| Formula | System | Functional | Remark | Core-level Ga 2p3/2 binding energy (from the vacuum level of the adsorbate-free surface, calibrated to one measured line) [eV] |
|---|---|---|---|---|
| low-cristobalite SiO2(101) with surface chlorine at an areal density of 4.9 nm⁻² | Ga atom (in C2H6Ga; bonded to 2 C, and to Cl of the surface) of reacted GaMe3 (split into C2H6ClGa (with Cl from the slab, with no bond to the surface) and CH3 (on Si)), coverage = 0.61/nm2 | r2SCAN ΔSCF on r2SCAN+rVV10 geometries | its lab check passed, but had no case like this; its calibration, in a metal, may not carry over; other products may be lower | 1123.46 |